crystal; space group; case; functional; result; observed
Mg5CdS6; C2/m, #12; -; r2SCAN meta-GGA; lattice thermal conductivity in its best direction at 300 K by the Boltzmann equation in r2SCAN 4.80 W/(m K); -
LiMnTiO4; C2/c; (001) surface; r2SCAN meta-GGA; surface energy 0.77 J/m2; -
stannite Cu2MgSnS4; -; -; r2SCAN meta-GGA; bulk modulus 71 GPa; -
β-Ga2O3; -; -; HSE06 hybrid DFT; calculated band gap 4.17 eV; band gap = 4.9 eV (monoclinic)